Computed values

Nb4Mo3Ni in Pmmm | HSE | E$_f$: -0.09 eV atom⁻¹
MAX-phase Mo$_2$GaC | r²SCAN (remark: without LO-TO splitting) | highest Γ-point phonon frequency: 611 cm⁻¹
AgPtNiZn in No. 119, in the unit cell of MgPtNiZn | r²SCAN | DOS within ~0.2 eV of E$_F$: 0.468 states/eV per atom | avg. Fermi velocity v$_F$: 5.807 10⁵ m/s | DOS spin polarization near E$_F$: -15.75 % | largest atomic spin magnetic moment: 0.114 Bohr magnetons | orientationally averaged unscreened plasma frequency: 6.232 eV | intraband plasma energy for polarisation parallel to the basal plane: 5.854 eV
Zn$_2$AlBiO$_6$ in No. 146 | HSE | computed band gap: 2.29 eV